Calculated properties

crystal  symmetry  case  theory  remark  net spin moment of the cell [μB]  largest spin moment on one atom [μB]
Mg4Sn3Ge3O16  P3m1  neutral Mg vacancy (site 2 of 4), 26-atom cell  SCAN  -  2  0.339
B-V2O5  C2/c  Hf substituting for V, 25% Hf  r2SCAN+D3(BJ)-ATM  -  1  0.489
AlHg2LiSe4  I-4, No. 82  Ag_Hg (site 1 of 2), 1 out of 10  DFT-PBEsol  doubtful  0.387  0.051
AlIn3P2As2  P3m1, No. 156  Al_i⁰, periodic cell with 32 atoms  DFT-PBEsol  doubtful  0.104  0.006